| compound | space group | case | theory | remark | result |
|---|---|---|---|---|---|
| ZnBi2Te4 | - | sheet | vdW-DF2 | - | calculated Eg^dir 0.767 eV |
| half-Heusler MgCuBi | F-43m | +1.5% biaxial strain in the (110) plane | PET-OMAD-S (machine-learned potential) | without LO-TO splitting | highest phonon wavenumber at q = 0 (without LO–TO splitting) 191 1/cm |